## amorphous-phase InGaZnO₄, O atom (bonded to 1 In, 2 Ga and 1 Zn; 3.53 Å from the defect) at an O vacancy holding one H (charge -1; as H on metal; the missing O was bonded to 3 In and 1 Ga; nearest metals In at 1.6 Å, In at 1.8 Å, In at 2.2 Å, Zn at 3.5 Å and Ga at 3.6 Å)
r2SCAN meta-GGA results
remark: not checked against measurements; a learned potential made the glass; metals trap two of the electrons, and in HSE06 such forms are almost never as stable as charge +1; without the cell's charged background, about 0.2 eV higher per unit of positive charge; with the core hole its sign may differ
initial-state O 1s binding-energy shift (relative to its element's mean in the defect-free film): -0.04 eV
initial-state O 1s binding-energy shift (relative to the same atom without the defect): 0.16 eV